{"formula": "N occupying the oxygen site in underdense a-InGaZnO₄ (ρ = 5.53 g cm⁻³)", "case": "at an O site originally bonded to Ga at 1.81 Å, Ga at 1.90 Å, In at 2.14 Å", "xc": "DD-PBE0", "remark": "a learned potential made the glass; not checked against measurements, and a related check on crystals missed; one site in one model", "transition level below conduction band (+1/-1) [eV]": 1.44, "transition level above valence band (+1/-1) [eV]": 2.21}
{"formula": "V_OH defect (one H inside an O vacancy) in a-In-Ga-Zn-O with In:Ga:Zn = 4:2:3", "case": "mean over sites", "xc": "r²SCAN", "remark": "a learned potential made the glass; not checked against measurements; the RPA puts such levels lower in energy; leaves out sites that trap nothing, so probably too deep for the whole film; some of its traps are shallow in r2SCAN, and may ionise in a larger cell", "transition level below conduction band (+1/-1) [eV]": -1.00, "transition level below conduction band (+1/-1, after any downhill hop at each charge) [eV]": -1.12}